DFT results

Ru diffusion via vacancies in cubic ZrC (zirconium carbide) (space group Fm$\bar{3}$m) (occupying the Zr lattice site, associated with a missing Zr atom) was studied in r2SCAN, where its Q$_B$(Ru, TS) from Bader charge analysis equals 0.35 e, its magnetic moment of Ru at the transition state equals 0.0 μB, its relaxation volume at the saddle point equals 0.5 Å³ and its d$_{min}$(Ru-C) at the TS equals 2.02 Å. Within PBE0-D3(BJ)//ωB97X-D3(BJ), the gas-phase dissociation Si2H5Cl → SiH2Cl + SiH3 (parent molecule: chlorodisilane) (remark: not checked against measurements) is found to have a ΔE$_{diss}$(0 K) of 3.15 eV. InP (space group F-43m) doped with Sn to 1.2×10²¹ cm⁻³ (6.25% substitution of In) (periodically repeated neutral impurity, at the pure host's r2SCAN+rVV10 lattice constants, SOC not included) was studied in HSE06 on r2SCAN geometries (remark: not checked against measurements), where its computed host E$_g$ without dopants equals 1.389 eV. Substitutional Zr (W site) at the 1/2⟨111⟩ dislocation of edge character in cubic W (tungsten) (space group Im$\bar{3}$m) (b = 1/2⟨111⟩, line direction ⟨112⟩, slip plane (110), defect spacing of 7.7 Å along the line) was studied in PBEsol, where its Zr nearest-neighbour distance at the dislocation core equals 2.78 Å, its Löwdin charge on Zr at the dislocation core equals 0.03 e, its separation between the most favourable binding site and the centre of the dislocation core equals 1.7 Å and its excess Voronoi cell volume at its preferred segregation site in the solute-free core equals 16.7 %. a free-standing (210) film of 7 cation layers cut from antipolar orthorhombic (Pbca) Hf0.5Zr0.5O2 (indexed on a 10.0 × 5.2 × 5.1 Å cell, Hf and Zr in alternate planes, bare) was studied in r2SCAN+rVV10 (remark: not checked against measurements), where its mean cation–anion bond length in cation layer 1 (numbered from the higher-vacuum-level side) equals 2.040 Å, its mean cation–anion bond length in cation layer 2 (numbered from the higher-vacuum-level side) equals 2.143 Å, its mean cation–anion bond length in cation layer 3 (numbered from the higher-vacuum-level side) equals 2.141 Å, its mean cation–anion bond length in cation layer 4 (numbered from the higher-vacuum-level side) equals 2.141 Å, its mean cation–anion bond length in cation layer 5 (numbered from the higher-vacuum-level side) equals 2.137 Å and its mean cation–anion bond length in cation layer 6 (numbered from the higher-vacuum-level side) equals 2.138 Å. Within PBEsol, Hf_Cu at the 60° 1/2⟨110⟩ dislocation in cubic Cu (copper) (space group Fm$\bar{3}$m) (b = 1/2⟨110⟩, line direction ⟨110⟩, slip plane (111), defect spacing of 7.6 Å along the line) is found to have a Hf nearest-neighbour distance at the dislocation core of 2.57 Å, a Löwdin charge on Hf at the dislocation core of -0.62 e, a separation between the most favourable binding site and the centre of the dislocation core of 3.5 Å and an excess Voronoi cell volume at its preferred segregation site in the solute-free core of 5.9 %. the reaction RhCl(PF3)2(g) + 1/2 H2O2(g) → Rh(s) + 2 PF3(g) + 1/2 O2(g) + HCl(g) was studied in RPBE//rev-vdW-DF2 (remark: this method missed its lab check, putting depositions too far uphill), where its reaction energy from total electronic energies equals 0.70 eV, its ΔG at 200 °C with each gas at 1 bar equals -0.84 eV, its ΔG at 300 °C with each gas at 1 bar equals -1.12 eV and its ΔG at 400 °C with each gas at 1 bar equals -1.39 eV. An O atom (bonded to 2 In, 1 Ga and 1 Zn; 2.52 Å from the defect) at interstitial H (charge -1; as H on metal; nearest metals Zn at 1.6 Å, In at 1.8 Å, Ga at 2.5 Å, Zn at 3.0 Å and In at 3.2 Å) in InGaZnO$_4$ quenched into the amorphous state at 270 K ps⁻¹ was studied in HSE06 on r2SCAN geometries (remark: such values missed their lab check; a learned potential made the glass; usually not the lowest form at this charge), where its electric quadrupole coupling constant C_Q of the O-17 nucleus equals -2.42 MHz. An In atom (bonded to 6 O; 3.43 Å from the defect) at an O vacancy holding two H (charge +2; as one H on metal and a hydroxyl; the missing O was bonded to 3 In; nearest metals In at 1.8 Å, In at 2.2 Å, In at 2.3 Å, In at 3.7 Å and In at 3.7 Å) in amorphous In-Ga oxide (In:Ga = 3:1) was studied in r2SCAN (remark: not checked against measurements; a learned potential made the glass; without the cell's charged background, about 0.2 eV higher per unit of positive charge; with the core hole its sign may differ), where its In 1s BE shift (initial state only) vs. mean In BE of the defect-free film equals -0.04 eV and its initial-state indium 1s core-electron binding energy minus that of the same atom without the defect equals 0.08 eV. Within r2SCAN-D4//ωB97X-D3(BJ), the gas-phase ion-pair formation e⁻ + SiMe2Br → SiMeBr⁺ + CH3⁻ + e⁻ (remark: not checked against measurements) is found to have a reaction threshold energy from thermochemistry at 0 K of 10.82 eV. Within ωB97M-V/SMD//B3LYP-D4 with no outer waters, the aqueous conversion of [Ce(H2PO4)(H2O)8]³⁺ (tricapped trigonal prismatic, singlet, ligand bound by 1 phosphoryl O, protonated at phosphoryl O ×2) to [Ce(H2PO4)(H2O)7]³⁺ (square antiprismatic, singlet, ligand bound by 1 phosphoryl O, protonated at phosphoryl O ×2) (balanced by liquid water; ligand, in any protonation state: phosphate) (remark: not checked against measurements) is found to have a standard Gibbs free energy change at 25 °C of -2.2 kJ mol⁻¹. An Ir interstitial ($\mathrm{Ir_{i}}$) in alpha-alumina (spin-polarized, total moment 1 μB at charge state +2 and 0 μB at charge state +1) was studied in HISS + one-dimensional multiphonon theory with HSE06 coupling (remark: other routes probably dominate; depends on where the coupling is taken; such values missed their lab check badly, and real capture can be far faster), where its electron trapping cross-section at 300 K, direct multiphonon mechanism, trap charge +2 before capture equals 1.1e-20 cm². Within RPBE//rev-vdW-DF2, the elementary step AlH$_2$Cl* → AlH$_2$* + Cl* at the Al/Sc-terminated (111) surface of Al$_3$Sc (remark: this method puts whole depositions too far uphill) is found to have a ΔE$_r$ (each adsorbed species calculated separately) of -0.11 eV. An In atom (with a share of the trapped electrons; neighbours O at 2.20, 2.22, 2.23 and 2.25 Å; nearest metal In at 2.91 Å; 1.82 Å from the defect) at an O vacancy holding one H (charge -1; as H on metal; the missing O was bonded to 2 In, 1 Ga and 1 Zn; nearest metals In at 1.8 Å, In at 1.9 Å, In at 2.7 Å, In at 3.3 Å and Ga at 3.6 Å) in amorphous In-Ga-Zn-O (In:Ga:Zn = 5:1:3) was studied in r2SCAN (remark: not checked against measurements; a learned potential made the glass; it may ionize in a larger cell; metals trap two of the electrons, and in HSE06 such forms are almost never as stable as charge +1; without the cell's charged background, about 0.2 eV higher per unit of positive charge; with the core hole its sign may differ), where its In 1s BE shift (initial state only) vs. mean In BE of the defect-free film equals 0.34 eV and its initial-state indium 1s core-electron binding energy minus that of the same atom without the defect equals 0.29 eV. Within rev-vdW-DF2 on r2SCAN+rVV10 geometries, the reaction Si-OH + HCl → Si-Cl + H2O of one molecule with one Si-OH bond in amorphous SiO$_2$ with one OH group per six Si atoms (Si$_{36}$O$_{75}$H$_6$ model) (single reaction site chosen for low E$_{product}$, 1.62 Å bond, first shell of attacked Si: 4 O, of leaving O: 1 H and 1 Si, θ(Si–O–H) = 124°) (remark: the same calculation in r2SCAN+rVV10 missed its lab check on reaction energies; the glass is a bond-switching model) is found to have a ΔE$_{rxn}$ (vs. free molecule + empty glass, by-product removed to the gas phase, negative = favourable) of 0.11 eV. Within ωB97M-V//ωB97X-D3(BJ), the gas-phase dissociation Ru(cod)(CO)⁺ → Ru(CO) + cod⁺ (cod: 1,5-cyclooctadiene) (remark: not checked against measurements) is found to have a fragmentation energy at 0 K of 4.93 eV. Within r2SCAN on PBEsol geometries, randomly placed interstitial O atoms in PtSi (space group Pnma) (6.0 per 100 lattice sites) (remark: the perfect host distorts too; many defects may have changed form on relaxing) is found to have a density of states at the Fermi level of 0.22 states/(eV atom). Si-Si bond cleavage in SiH(SiH$_3$)$_2$-SiH$_3$ (a cluster model of silicon) by HF$_2$⁻ in aqueous solution (associative pathway, 3 additional explicit waters, etchant concentration 1 mol/L) was studied in ωB97M-V/SMD//B3LYP-D4 (remark: this method missed its lab check), where its gas-phase electronic contribution to the activation free energy at 25 °C equals 12.6 kJ mol⁻¹, its continuum solvation contribution to ΔG‡ at 25 °C equals 53.3 kJ mol⁻¹, its ZPE part of the Gibbs barrier (25 °C) equals -4.3 kJ mol⁻¹, its thermal enthalpy component of the free energy barrier at 25 °C equals 4.7 kJ mol⁻¹ and its entropic contribution (−TΔS‡) to the Gibbs free energy of activation at 25 °C equals 42.1 kJ mol⁻¹. The cubic stacking inclusion, four layers thick, on (0001) in hexagonal SiC (silicon carbide) (space group P6$_3$mc) (interface pair recurring every 55 Å) was studied in r2SCAN (remark: not checked against measurements), where its computed BGN equals 0.774 eV, its ΔE$_v$ relative to the perfect crystal equals 0.106 eV and its CBM shift relative to the perfect crystal equals -0.668 eV. t-phase ZrO$_2$ (P42/nmc) with 6.25% Mn (cation-site basis) and 3.12% compensating O vacancies (O-site basis) (fully relaxed Zr$_{30}$Mn$_2$O$_{62}$ supercell, one special quasi-random structure) was studied in LDA (remark: not checked against measurements), where its mean electronic dielectric constant equals 5.64. a shorted capacitor of wurtzite Al0.67Sc0.33N (0001) between Pt(111) electrodes (8 cation planes thick, ordered alloy with zigzag chains of the rarer cation, fcc Pt strained to fit the film, abrupt single-domain model, with 1/3 N removed for each outermost cation at its top interface, polarized toward the top interface, planes counted from the interface that the polarization points away from) was studied in r2SCAN+rVV10 (remark: not checked against measurements), where its average cation Bader charge in cation layer 1 equals 2.23 e, its average cation Bader charge in cation layer 2 equals 2.23 e, its average cation Bader charge in cation layer 3 equals 2.23 e, its average cation Bader charge in cation layer 4 equals 2.23 e, its average cation Bader charge in cation layer 5 equals 2.23 e and its average cation Bader charge in cation layer 6 equals 2.22 e. Within ωB97M-V//ωB97X-D3(BJ), the gas-phase dissociation GeH2(OMe) → GeH2 + OCH3 (remark: not checked against measurements) is found to have a ΔE$_{diss}$(0 K) of 2.51 eV. The etch step *AsH + HF(g) → F (on 2 Ga) + *AsH-H (HF splitting its H-F bond) on GaAs(100)-(2×2), ending in As dimers with one H each (1.28 nm² cell) was studied in transition-state theory on r2SCAN+rVV10 (remark: not checked against measurements), where its base-10 logarithm of the forward rate per unoccupied site in s⁻¹, from the gas at 1 Torr, 25 °C equals -5.4, its base-10 logarithm of the forward rate per unoccupied site in s⁻¹, from the gas at 1 Torr, 250 °C equals -1.9, its base-10 logarithm of the forward rate per unoccupied site in s⁻¹, from the gas at 1 Torr, 600 °C equals 0.1, its log10 k (k in s⁻¹) at 25 °C, starting from the adsorbed state equals -1.4, its log10 k (k in s⁻¹) at 250 °C, starting from the adsorbed state equals 4.1 and its log10 k (k in s⁻¹) at 600 °C, starting from the adsorbed state equals 7.0. Within r2SCAN + defect scattering theory, a P interstitial ($\mathrm{P_{i}}$) in orthorhombic RhSi (rhodium silicide) (space group Pnma) (remark: not checked against measurements; only the initial slope, as a whole at.% may add far less; a host atom left its site as it relaxed; may depend on the cell's size; may not be converged with the cell's size) is found to have a direction-averaged residual resistivity per atomic percent in the dilute limit of 209 μΩ cm per at.%, an a-axis residual resistivity per atomic percent in the dilute limit of 427 μΩ cm per at.%, a Δρ$_0$,b/c in the dilute limit of 70.8 μΩ cm per at.% and a Δρ$_0$,c per at.% in the dilute limit of 131 μΩ cm per at.%.